Simulation summary

Q: What does r²SCAN give for Al on Hf's site in a stack of monoclinic HfO2(001) between Ti3AlC(001) electrodes (8.5 Å from the electrode's outer plane at interface 2, in the monoclinic HfO2, at a site bonded to 7 O, 7.5×10¹³ per cm²) (remark: one site in one model)?
A: The charge state of the defect when the electrode sets the Fermi level is -1 e, the defect-to-electrode electron transfer (Bader charge analysis) is -0.16, the aluminum Bader charge is 2.60 e and the minimum bond length at the Al atom (Al–O bond) is 1.86 angstrom.

Q: What does r2SCAN+rVV10 give for a freestanding ZrO2 membrane with (100) faces and 6 cation layers, derived from the polar oIII polymorph (Pca2_1) (polar axis [001], H2O-covered surfaces (3 H2O/26 Å² each)) (remark: not checked against measurements; some molecules are loosely bound and turn easily; sensitive to the arrangement of H)?
A: The mean QTAIM charge of the cations in cation plane 1 from the surface with the higher vacuum level is 2.70 e, the mean QTAIM charge of the cations in cation plane 2 from the surface with the higher vacuum level is 2.68 e, the mean QTAIM charge of the cations in cation plane 3 from the surface with the higher vacuum level is 2.68 e, the mean QTAIM charge of the cations in cation plane 4 from the surface with the higher vacuum level is 2.68 e, the mean QTAIM charge of the cations in cation plane 5 from the surface with the higher vacuum level is 2.68 e and the mean QTAIM charge of the cations in cation plane 6 from the surface with the higher vacuum level is 2.70 e.

Q: What does r2SCAN ΔSCF on r2SCAN+rVV10 geometries give for an O atom (in O3; bonded to O, and to C of the surface; accepting an H bond from O) of reacted O3 (turned into CH3O3 (with CH3 from the slab, on Si)) on low-cristobalite SiO2 (101) facet carrying trimethylsilyloxy groups at 2.4/nm² and OH at 2.4/nm² (at a coverage of 0.61/nm²) (remark: not checked against measurements; one of several forms of this termination; other products may be lower; less sure, as electrons probably drifted into a level that the hole pulls down)?
A: The core-level O 1s binding-energy shift (relative to O bonded to 2 O in gaseous O3) is -8.28 eV and the final-state (screening) part of the O 1s shift (relative to O bonded to 2 O in gaseous O3) is -2.09 eV.

Q: What does r2SCAN + Boltzmann transport give for Cu2O/Cu(100) interface with fcc Cu and a thin melt-quenched Cu2O layer (38 atoms/nm² layer, averaged over 2 samples, 102 Å² surface cell) (remark: this method missed its lab check; a learned potential made the layer)?
A: The complement of the specularity parameter, 1 - p (0 for specular scattering) is 0.765 and the resistivity size-effect coefficient per surface, Δρ × t, thick-film limit is 8.73 μΩ cm nm.

Task: estimate the LC-ωPBE-D3(BJ)/SMD//B3LYP-D4 result for the aqueous cleavage of the Ge-Si bond of Ge(SiH3)(OH)2-SiH3 (a cluster model of SiGe) by HF2⁻ (no further explicit waters, etchant at 1 mol/L, associative path) (remark: this method missed its lab check; with so few waters the separated reactants lie too high, so the etchant seems too reactive).
Answer: Gibbs free energy change from the separated reactants to the product complex at 25 °C -26.9 kJ/mol

Q: What does HISS give for the F_O defect in a-In-Ga-Zn-O with a cation ratio of In:Ga:Zn = 2:3:1 (Fermi level at Ec, reference states 1/2 F2 and 1/2 O2, first shell of the O site before defect formation: Ga 1.91 Å, Zn 1.95 Å, Zn 1.98 Å, In 2.20 Å) (remark: a learned potential made the glass; not checked against measurements; one site in one model; a lower form of another sort isn't counted)?
A: The formation energy in charge state +1 is 0.61 eV.

Q: What does r2SCAN+rVV10 give for the reaction Cl* + H* → HCl(g) (recombinative desorption) at neighbouring atoms of two dimers in one row (Si-Cl and Si-H) on otherwise H-covered Si(001)-2×1, strained by −3.0% in its plane (2.22 nm² cell) (remark: not checked against measurements; a state with two lone dangling bonds may have a lower, spin-polarized form)?
A: The reaction energy to the separated products is 3.20 eV, the ΔEr to the adsorbed product state, prior to desorption is 3.07 eV and the energy of desorption of the gaseous product is 0.13 eV.

Q: What does HSE06 on r2SCAN geometries give for a Ga atom (bonded to 6 O; 3.94 Å from the defect) at interstitial H (charge -1; as H on metal; nearest metals Ga at 1.7 Å, Ga at 1.8 Å, Ga at 2.6 Å, Ga at 3.2 Å and Ga at 3.4 Å) in non-crystalline Ga2O3 (remark: such values missed their lab check; a learned potential made the glass; usually not the lowest form at this charge)?
A: The C_Q (e²qQ/h) of ⁷¹Ga is 11.8 MHz.

Q: What does r2SCAN with half a core hole give for an O atom (neighbours Zn at 1.91 Å (which has 4 O), In at 2.15 Å (5 O), In at 2.19 Å (6 O), In at 2.20 Å (6 O)) in amorphous oxide of In and Zn in the atomic ratio 1:1 (quenched, defect-free, sample ID 3, 1 eV broadening applied, energy calibrant: measured ZnO peak) (remark: not checked against measurements; a learned potential made the glass)?
A: The oxygen K-edge photoabsorption cross section at peak 1 of 2 is 1.03 Mb and the maximum cross-section σ_max of O K-edge absorption peak 2 of 2 is 1.15 Mb.

Q: What does transition-state theory on PBE0-D3(BJ) give for the gas-phase reaction AlCl2(O2CH) → AlHCl2 + CO2 (remark: not checked against measurements)?
A: The log10[k∞(200 °C)/s⁻¹] is -6.4, the log10[k∞(300 °C)/s⁻¹] is -2.9 and the log10[k∞(400 °C)/s⁻¹] is -0.4.

Task: estimate the harmonic transition-state theory on optB88-vdW//rev-vdW-DF2 result for the decomposition of *CNH2 to *NH2 and *C over IrSi(011) with Si termination (axis convention b < a < c) (remark: the same calculation in rev-vdW-DF2 missed its lab check on barriers).
Answer: log10 of the forward rate coefficient in s⁻¹ at 200 °C -0.2, log10 of the forward rate coefficient in s⁻¹ at 300 °C 2.1, log10 of the forward rate coefficient in s⁻¹ at 400 °C 3.6 and 300 °C reverse rate constant per site at unit coverages, log10(k/s⁻¹) 6.1

Q: What does harmonic transition-state theory on optB88-vdW//rev-vdW-DF2 give for the reaction HCO* → CH* + O* on Ru(0001) (remark: the same calculation in rev-vdW-DF2 missed its lab check on barriers)?
A: The log10 of the forward rate coefficient in s⁻¹ at 200 °C is 4.5, the log10 of the forward rate coefficient in s⁻¹ at 300 °C is 6.0, the log10 of the forward rate coefficient in s⁻¹ at 400 °C is 7.1 and the 300 °C reverse rate constant per site at unit coverages, log10(k/s⁻¹) is -5.5.